Calculated properties

With r2SCAN ΔSCF on r2SCAN+rVV10 geometries, we obtain for a Br atom (in Br2HHfO; bonded to Hf, and to Hf of the surface) of the adsorbed product of the step O-HfBr3* + H2O → O-HfBr2(OH)* + HBr (earlier: HfBr4 binds at O-H and loses Br as HBr) on hydroxylated monoclinic HfO2(-111), with 2.3 terminal OH and 2.3 bridging OH per nm² (coverage 0.76 per nm²) (remark: its lab check passed, but had no case like this; the product may have lower forms) a core-level Br 3d5/2 binding energy (from the vacuum level of the adsorbate-free surface, calibrated to one measured line) of 73.90 eV.
With HISS, we obtain for Cu replacing Zn (CuZn) in cubic zinc monoselenide (spin magnetic moments of 1 and 0 μB in charge states 0 and -1, respectively) (remark: such values missed their lab check) a relaxation energy (charge 0, from the geometry of charge -1) of 0.22 eV, a Huang Rhys factor (charge 0, from the geometry of charge -1) of 12, an effective phonon energy (charge 0, along the 0/-1 configuration coordinate) of 15 meV, a relaxation energy (charge -1, from the geometry of charge 0) of 0.23 eV, a Huang Rhys factor (charge -1, from the geometry of charge 0) of 12 and an effective phonon energy (charge -1, along the 0/-1 configuration coordinate) of 16 meV.
Calculations on Ge replacing Al adjacent to Si replacing Al (GeAl–SiAl) in 2H-aluminium nitride (charge -1, spin 1/2, about Cs symmetry, nucleus: N with 1 Si at 1.68 Å and 2 Al at 1.84 Å, 2.62 Å from the atom with the most spin) with HSE06 (remark: this charge is never the stable one) yield an isotropic ¹⁴N hyperfine coupling a of 32.5 MHz, an axial ¹⁴N hyperfine coupling b (A∥ = a + 2b) of 3.42 MHz, a quadrupole coupling eQVzz/h of ¹⁴N of 0.98 MHz, a field-gradient asymmetry η of 0.69, a net spin on the atom (in its Voronoi cell) of 0.081 electrons and a net s spin on the atom (in its PAW sphere) of 0.011 electrons.
With r2SCAN + T-matrix and Boltzmann transport, we obtain for Mn replacing Zn (MnZn) in IGZO (R3m, rhombohedral) (ordered structure, charge state +1, 4 unpaired electrons, free-carrier scattering neglected, defect concentration 1 × 10²⁰ cm⁻³) (remark: this method missed its lab check on dopants that give free carriers; the defect's scattering is probably a little low; leaves out scattering by the defect's spin or reorientation; the real, disordered material conducts heat much less well) a mean phonon-defect scattering rate from the force-constant change alone (0.5 THz) of 0.012 ns⁻¹, a mean phonon-defect scattering rate from the force-constant change alone (1 THz) of 0.20 ns⁻¹, a mean phonon-defect scattering rate from the force-constant change alone (1.5 THz) of 1.3 ns⁻¹, a mean phonon-defect scattering rate from the force-constant change alone (2 THz) of 3.7 ns⁻¹, a mean phonon-defect scattering rate from the force-constant change alone (3 THz) of 48 ns⁻¹ and a mean phonon-defect scattering rate from the force-constant change alone (4 THz) of 30 ns⁻¹.
Calculations on Ge replacing S (GeS) in Zn4SeS3 (P-43m, cubic) (ordered alloy, under the most favorable growth conditions for the defect, Δμ_Ge = 0 eV and Δμ_S = -1.97 eV relative to the elemental phases) with r2SCAN with HSE06 band edges (remark: an unsure finite-size correction; not checked against measurements) yield a formation energy with Fermi level at valence band top (charge +4) of 0.27 eV.
With rev-vdW-DF2, we obtain for Si2H6 adsorbed on Si-terminated Mo3Si(110) precovered with 8.9 Cl per nm² (1.35 nm² cell) (remark: an adsorbed state may be short-lived) a net Bader charge on the adsorbate of 0.02 e, a work function change on adsorption of -0.05 eV and a highest harmonic wavenumber of the adsorbate of 2170 cm-1.
Calculations on Al replacing Ge adjacent to an interstitial H atom (Al_Ge–H_i) in hexagonal germanium(IV) oxide (charge 0, C1 symmetry, local vibrational mode: the 3rd highest of 6, in a phonon gap) with r²SCAN (remark: its lab check passed, but had no case like this) yield an isotope shift of the harmonic wavenumber (D in place of the defect's H) of -19.1 cm-1, a harmonic H/D wavenumber ratio (D in place of the defect's H) of 1.029 and an isotope shift of the harmonic wavenumber (¹⁸O in place of ¹⁶O at an O 0.98 Å from the defect's H) of -5.2 cm-1.
Calculations on a Cl atom (bonded to Ge) of intact adsorbed GeCl4 on clean Ir(111) (adsorbed at a surface density of 0.98 × 10¹⁴ per cm²) with RPBE ΔSCF on r2SCAN+rVV10 geometries (remark: not checked against measurements; partly dissociated, with a bond stretched by over 18%; at best metastable, as a reacted form is lower; a charge-transfer final state, so the main line may lie higher) yield a core-level Cl 2p3/2 binding-energy shift (relative to Cl bonded to Ge in gaseous GeCl4, after adding the adsorbate-free surface's work function) of -2.90 eV.